Computed values

TiRuLa2O6 (#148) / PET-OMat-S (machine-learned potential) / modulus of rigidity (Hill average) 60.77 GPa / Young's modulus E in the Hill approximation 163.8 GPa / elastic modulus C11 289.9 GPa / elastic modulus C12 163.5 GPa / elastic modulus C13 129.1 GPa / elastic modulus C33 220.1 GPa